Simulation summary

With r²SCAN ΔSCF on r²SCAN+rVV10 geometries, we obtain for a surface Mg atom (bonded to 5 O, and to C of the adsorbate; level with the adsorbate-free surface's top heavy atom) beside intact adsorbed hexafluoroacetylacetone (enol) on bare MgO(100) (coverage 0.71 per nm²) (remark: its lab check passed, but had no case like this; its calibration, in a metal, may not carry over; at best metastable, as a reacted form is lower; a bond of the surface opens) a core-level Mg 2p3/2 binding energy (from the vacuum level of the adsorbate-free surface, calibrated to one measured line) of 53.68 eV.